DFT results

amorphous indium gallium zinc oxide with an atomic ratio of In:Ga:Zn = 1:3:6, Zn atom (bonded to 5 O; 3.06 Å from the defect) at an O vacancy holding one H (charge +1; as H on metal; the missing O was bonded to 2 Ga and 2 Zn; nearest metals Ga at 1.8 Å, Ga at 2.3 Å, Zn at 2.3 Å, Zn at 2.5 Å and Zn at 3.2 Å)
functional: HSE06 on r2SCAN geometries
remark: such values missed their lab check; a learned potential made the glass
⁶⁷Zn NQCC (C_Q): 22.1 MHz

hydroxylated α-Al₂O₃(0001) (15.3 μ-OH nm⁻²) after F-for-OH substitution at 15.3 nm⁻², 1.37 nm² cell
functional: r2SCAN+rVV10
remark: from a provisional projection
initial-state average ICOHP of the back bonds to O left unbroken, for surface Al that gains 3 added F neighbours: -4.60 eV
mean ICOHP of the intact Al–O back bonds after modification, for surface Al bonded to 3 added F: -4.57 eV